First-principles data

LAK on r2SCAN geometries run on amorphous InGaZnO4 of low density (5.24 g/cm³), Ga atom (neighbours O at 1.80, 1.84, 1.86 and 1.88 Å; nearest metal Zn at 3.15 Å; 2.41 Å from the defect) at interstitial H (charge +1; as a hydroxyl; nearest metals Ga at 2.4 Å, In at 2.6 Å, Zn at 3.2 Å, Zn at 3.4 Å and Ga at 3.8 Å) (remark: such values missed their lab check; a learned potential made the glass; the structure isn't a minimum in HSE06) finished: C_Q (e²qQ/h) of ⁷¹Ga = 15.4 MHz, EFG asymmetry parameter η = 0.62